compound & system & method & remark & result \\
\hline
gaseous OMCTS & name: octamethylcyclotetrasiloxane & r2SCAN-D4//ωB97X-D3(BJ) & - & adiabatic ionization energy 8.66 eV \\
layer of surface-bound SiF on (021)-oriented ZrSi2 with silicon termination (unit cell with c < a < b) & 0.92 nm² of surface per periodic cell & r2SCAN+rVV10//rev-vdW-DF2 & not checked against measurements & adsorbate formation energy, averaged over all adsorbates at 1.1/nm², with respect to HF(g), SiH4(g) and H2(g) -2.04 eV; adsorbate formation energy, averaged over all adsorbates at 4.4/nm², with respect to HF(g), SiH4(g) and H2(g) -1.60 eV; adsorbate formation energy, averaged over all adsorbates at 6.6/nm², with respect to HF(g), SiH4(g) and H2(g) -1.44 eV; adsorbate formation energy, averaged over all adsorbates at 8.7/nm², with respect to HF(g), SiH4(g) and H2(g) -1.40 eV; adsorbate formation energy, averaged over all adsorbates at 10.9/nm², with respect to HF(g), SiH4(g) and H2(g) -1.33 eV; adsorbate formation energy, averaged over all adsorbates at 14.2/nm², with respect to HF(g), SiH4(g) and H2(g) -1.02 eV \\